First-principles data

CCSD(T)//ωB97X-D3(BJ) run on gas-phase diatomic PdCl dissociating to Pd + Cl (remark: not checked against measurements) finished: bond cleavage energy at 0 K = 2.86 eV
B2GP-PLYP-D3(BJ)//ωB97X-D3(BJ) run on gas-phase dissociation AlCl3(SMe2) → AlCl3 + Me2S (remark: not checked against measurements) finished: bond cleavage energy at 0 K = 1.31 eV
PBE0-D3(BJ)//ωB97X-D3(BJ) run on the gas-phase dissociation Pd(allyl)(NH2) → Pd(NH2) + allyl (remark: not checked against measurements) finished: bond cleavage energy at 0 K = 2.64 eV
ωB97M-V//ωB97X-D3(BJ) run on the gas-phase dissociation SnH2F → SnHF + H (remark: not checked against measurements) finished: bond cleavage energy at 0 K = 1.53 eV
PBE0-D3(BJ)//ωB97X-D3(BJ) run on gas-phase dissociation V(vinyl)Cl3 → V(vinyl)Cl2 + Cl (remark: not checked against measurements) finished: bond cleavage energy at 0 K = 3.21 eV
ωB97M-V//ωB97X-D3(BJ) run on gas-phase dissociation GeH3(NHMe) → GeH2(NHMe) + H (remark: not checked against measurements) finished: bond cleavage energy at 0 K = 3.37 eV
CCSD(T)//ωB97X-D3(BJ) run on IrH + PF3 dissociation channel of the isolated IrH(PF3) molecule (remark: not checked against measurements; includes a large, rough spin-orbit shift) finished: bond cleavage energy at 0 K = 2.44 eV
ωB97M-V//ωB97X-D3(BJ) run on gas-phase dissociation SiMe3(CF3) → SiMe3 + CF3 (remark: not checked against measurements) finished: bond cleavage energy at 0 K = 4.15 eV
B2GP-PLYP-D3(BJ)//ωB97X-D3(BJ) run on gas-phase dissociation SiMe → Si + CH3 (remark: not checked against measurements) finished: bond cleavage energy at 0 K = 2.89 eV
CCSD(T)//ωB97X-D3(BJ) run on gas-phase dissociation AlMe2(NHMe) → AlMe(NHMe) + CH3 (remark: not checked against measurements) finished: bond cleavage energy at 0 K = 3.57 eV
ωB97M-V//ωB97X-D3(BJ) run on gas-phase bond fission of AuCl(PH3) yielding Au(PH3) + Cl (remark: not checked against measurements) finished: bond cleavage energy at 0 K = 4.50 eV
ωB97M-V//ωB97X-D3(BJ) run on ZrCl + NH2 dissociation channel of the isolated ZrCl(NH2) molecule (remark: not checked against measurements; a ground state's spin is unsure) finished: bond cleavage energy at 0 K = 4.46 eV